Simulation summary

We ran mTASK on a neutral vacant antimony site (Vac(Sb)) in K2NaSbO4 in I-4, No. 82 (periodic cell with 32 atoms) and found that its total magnetic moment per cell is 5 μB and its largest on-site spin moment is 1.116 μB.